* rhombohedral ordered Ge0.5Si0.5O2 [R-3m, #166]: r2SCAN (remark: doubtful: it includes the strain energy of another functional's geometry) formation enthalpy -2.3 eV atom⁻¹